First-principles data

SG4 run on ZnSbAs2 [Cm, #8] finished: density of states within about 0.2 eV of the Fermi level = 0.387 states/eV per atom